Calculated properties

neutral Cr atom interacting with a neutral Y atom in vacuum, different orbitals for different spins, lowest state found / scalar-relativistic Hartree-Fock (remark: unlike r2SCAN's) / net number of unpaired spins (1.3 Å apart) 3 / net number of unpaired spins (1.4 Å apart) 3 / net number of unpaired spins (1.5 Å apart) 3 / net number of unpaired spins (2.2 Å apart) 5
reaction WCl5(g) + 2 SiCl4(g) + 13/2 H2(g) → WSi2(s) + 13 HCl(g) / rev-vdW-DF2 (remark: this method missed its lab check, putting depositions too far uphill) / electronic reaction energy 5.66 eV / reaction free energy with each gas at 1 bar (200 °C) 3.12 eV / reaction free energy with each gas at 1 bar (300 °C) 2.58 eV / reaction free energy with each gas at 1 bar (400 °C) 2.05 eV
wurtzite Zn0.67Mg0.33O with Sc on 4.17% of the cation sites and compensating vacancies on 2.08% of the cation sites, stress-free, one quasi-random Zn29Mg16Sc2O48 cell / r²SCAN (remark: not checked against measurements; functionals disagree widely) / electromechanical coupling kt² 21.0 %
O-precovered Ru(0001) (0.25 ML, hcp sites, 2×2), O atom (bonded to C, and to Ru of the surface) of intact adsorbed acetone, coverage 0.99 × 10¹⁴ cm⁻² / r2SCAN on r2SCAN+rVV10 geometries / Bader charge of O (ground state) -1.17 e / Bader charge of O (with the core hole, counting its charge) -0.75 e / adsorbate's gain of Bader electrons with the core hole (which overstates the charge transfer) 0.74
amorphous oxide with a metal composition of In:Ga:Zn = 2:1:1, In atom (neighbours O at 2.14, 2.19, 2.20, 2.22, 2.31 and 2.34 Å; nearest metal In at 3.30 Å; 4.3 Å from the defect) at an O vacancy (charge +1; the missing O was bonded to 3 In and 1 Zn; nearest metals In at 1.9 Å, Zn at 2.2 Å, In at 2.3 Å, In at 2.4 Å and Ga at 3.3 Å) / HSE06 on r2SCAN geometries (remark: a learned potential made the glass; this form is never the stable one in HSE06) / net s spin on the atom (in its PAW sphere) 0.003 electrons / net p spin on the atom (in its PAW sphere) 0.002 electrons / net d spin on the atom (in its PAW sphere) 0.001 electrons
N on O's site in amorphous In2O3, at an O site originally bonded to In at 2.02 Å, In at 2.10 Å, In at 2.16 Å / r²SCAN (remark: a learned potential made the glass; not checked against measurements, and a related check on crystals missed; the RPA puts such levels lower in energy; one site in one model; in a larger cell the conduction band may take its electrons) / transition level below conduction band (+1/-1) 0.09 eV
reaction Rh(acac)* → Rh* + acac* on Si-terminated MnP-type RhSi(011) (axes b < a < c), acac: acetylacetonate / r2SCAN+rVV10//rev-vdW-DF2 (remark: this method puts whole depositions too far uphill) / reaction energy (each species adsorbed separately) 0.84 eV
diamond cubic silicon (Fd-3m), substitutional Tl atom (Tl_Si), minimum-energy configuration at every charge state / DD-r2SCAN / relaxation volume (charge 0) 12.5 Å³ / slope of the formation energy with tensile biaxial strain in the (001) plane (charge 0) -97 meV/% / slope of the formation energy with tensile strain under uniaxial stress along [110] (charge 0, minimum over orientations) -72 meV/% / slope of the formation energy with tensile strain under uniaxial stress along [110] (charge 0, maximum over orientations) -19 meV/%
protonolysis channel of the gas-phase TiCl4 + HN(CH3)2 reaction leading to Ti(N(CH3)2)Cl3 + HCl / ωB97X-D3(BJ) / Ti-Cl distance (reacting bond in the first reactant) 2.16 Å / Ti-Cl Mayer bond order (reacting bond in the first reactant) 1.20 / Hirshfeld charge on the Ti in the first reactant 0.42 e / H-N distance (reacting bond in the second reactant) 1.01 Å / H-N Mayer bond order (reacting bond in the second reactant) 0.98
gas-phase dissociative ionization e⁻ + SeH(NMe2) → Se(NMe2) + H⁺ + 2 e⁻ / ωB97M-V//ωB97X-D3(BJ) (remark: not checked against measurements) / thermochemical threshold energy at 0 K 16.17 eV
the gas-phase dissociative ionization e⁻ + As(OH) → As + OH⁺ + 2 e⁻ / ωB97M-V//ωB97X-D3(BJ) (remark: not checked against measurements) / thermochemical threshold energy at 0 K 16.21 eV
polar orthorhombic (Pca21) Hf0.5Zr0.5O2 with Al on 12.5% of the cation sites, Ti on 6.25% of the cation sites and compensating vacancies on 3.12% of the O sites, stress-free, one quasi-random Hf13Zr13Al4Ti2O62 cell, single domain, axis 1 the long one and 3 along the polarization as counted from fluorite / HSE06 (remark: not checked against measurements; the polar phase is strongly distorted; a more distorted form of the stress-free polar phase is lower) / piezoelectric constant d33,f of a clamped film (along c) -11.13 pm/V
gas-phase reaction CuEt → CuH + C2H4 / r2SCAN-D4//PBE0-D3(BJ) (remark: not checked against measurements) / reaction enthalpy at 298 K 116.9 kJ/mol
CHCCH* → CHC* + CH* on Si-terminated CoSi2(111) / harmonic transition-state theory on rev-vdW-DF2 (remark: this method missed its lab check on barriers) / log10 of the forward rate constant in s⁻¹ (200 °C) -0.8 / log10 of the forward rate constant in s⁻¹ (300 °C) 1.6 / log10 of the forward rate constant in s⁻¹ (400 °C) 3.3 / log10 of the backward rate constant in s⁻¹ (300 °C, per site at unit coverages) 9.6
Ag diffusion along the Σ9 (221)[1-10] symmetric tilt grain boundary in fcc Au / r²SCAN (remark: this method missed its lab check; may depend on the cell's width) / activation energy in the easiest direction minus the bulk's -0.16 eV / activation energy in the easiest direction minus the bulk's, plus the segregation energy -0.19 eV
organosilicate glass (SiCOH) with one methyl group to three Si (modelled as Si30C10O55H30), reaction Si-O + NH3 → Si-NH2 + H-O of one molecule with one Si-O bond, at one 1.63 Å bond picked for a low product, with the attacked Si bonded to 3 O and 1 C, and the leaving O to 2 Si at an angle of 151° to the bond, at the transition state / r2SCAN+rVV10 (remark: the glass is a bond-switching model) / Bader charge of the attacked Si 3.10 e / Bader charge of the leaving O -1.55 e / Bader charge of the molecule's N -1.53 e / Bader charge of the transferred H 0.57 e